Task: estimate the PBEsol result for Mg_4 cluster on the clean distorted cubic TaN(100) surface (lowest form found, unreacted with the surface) (remark: the same calculation in r2SCAN+rVV10 missed its lab check; a larger cell may hold a lower, longer shape; a soft, vacancy-free slab, unlike the real crystal).
Answer: average adatom–adatom binding energy per atom of the cluster, isolated-adatom reference (positive = attractive) 0.40 eV, energy cost of splitting off one atom as an isolated adatom 0.44 eV, energy per atom relative to the bulk metal 0.07 eV, E_b = (E_slab + n E_atom − E_cluster/slab)/n 1.64 eV and splitting energy into 2-atom + 2-atom adsorbed clusters 0.51 eV

Task: estimate the r²SCAN+rVV10 result for a 6-atom Co cluster on graphene (lowest form found, unreacted with the surface) (remark: this method missed its lab check).
Answer: average adatom–adatom binding energy per atom of the cluster, isolated-adatom reference (positive = attractive) 1.80 eV, energy cost of splitting off one atom as an isolated adatom 2.76 eV, E_b = (E_slab + n E_atom − E_cluster/slab)/n 2.61 eV, splitting energy into 4-atom + 2-atom adsorbed clusters 3.24 eV and splitting energy into 3-atom + 3-atom adsorbed clusters 3.33 eV

Q: What does r²SCAN+rVV10 give for a 4-atom Ru cluster on bare tetragonal W2N(001), of the β-Mo2N type (lowest form found, unreacted with the surface) (remark: this method missed its lab check; rests on an intact structure that is metastable against reacting with the surface; the slab's magnetism may be an artefact; the surface is metastable, as it has a lower form)?
A: The average adatom–adatom binding energy per atom of the cluster, isolated-adatom reference (positive = attractive) is 0.18 eV, the energy cost of splitting off one atom as an isolated adatom is 0.47 eV, the energy per atom relative to the bulk metal is 0.86 eV, the E_b = (E_slab + n E_atom − E_cluster/slab)/n is 5.81 eV and the splitting energy into 2-atom + 2-atom adsorbed clusters is 1.14 eV.

Q: What does HSE06+D3(BJ)//r²SCAN+rVV10 give for the m-HfO2(-111)-supported Bi_4 cluster (bare support) (lowest form found, unreacted with the surface) (remark: the same calculation in r2SCAN+rVV10 missed its lab check)?
A: The average adatom–adatom binding energy per atom of the cluster, isolated-adatom reference (positive = attractive) is 1.33 eV, the E_b = (E_slab + n E_atom − E_cluster/slab)/n is 2.50 eV and the splitting energy into 2-atom + 2-atom adsorbed clusters is 1.89 eV.

Task: estimate the r²SCAN+rVV10 result for Mn_2 cluster on the clean Ti-terminated TiN(111) surface (lowest form found, unreacted with the surface) (remark: this method missed its lab check; the slab's magnetism may be an artefact).
Answer: average adatom–adatom binding energy per atom of the cluster, isolated-adatom reference (positive = attractive) -0.03 eV, energy cost of splitting off one atom as an isolated adatom -0.06 eV and E_b = (E_slab + n E_atom − E_cluster/slab)/n 3.02 eV

Q: What does rev-vdW-DF2 give for a 3-atom Al cluster on monolayer WS2 (lowest form found, unreacted with the surface) (remark: the same calculation in r2SCAN+rVV10 missed its lab check; the program warned about an electronic state)?
A: The average adatom–adatom binding energy per atom of the cluster, isolated-adatom reference (positive = attractive) is 0.51 eV, the energy cost of splitting off one atom as an isolated adatom is 1.01 eV, the energy per atom relative to the bulk metal is 1.66 eV and the E_b = (E_slab + n E_atom − E_cluster/slab)/n is 1.69 eV.

Task: estimate the PBEsol result for Sn4 cluster adsorbed on clean AlN(10-10) (lowest form found, unreacted with the surface) (remark: the same calculation in r2SCAN+rVV10 missed its lab check).
Answer: average adatom–adatom binding energy per atom of the cluster, isolated-adatom reference (positive = attractive) 0.57 eV, energy cost of splitting off one atom as an isolated adatom 0.87 eV and splitting energy into 2-atom + 2-atom adsorbed clusters 1.35 eV

Q: What does r²SCAN+rVV10 give for Au6 cluster on Ti(0001) (lowest form found, unreacted with the surface) (remark: this method missed its lab check; the slab's magnetism may be an artefact)?
A: The average adatom–adatom binding energy per atom of the cluster, isolated-adatom reference (positive = attractive) is 0.12 eV, the energy cost of splitting off one atom as an isolated adatom is 0.14 eV, the energy per atom relative to the bulk metal is -0.73 eV, the E_b = (E_slab + n E_atom − E_cluster/slab)/n is 4.55 eV, the splitting energy into 4-atom + 2-atom adsorbed clusters is 0.19 eV and the splitting energy into 3-atom + 3-atom adsorbed clusters is 0.19 eV.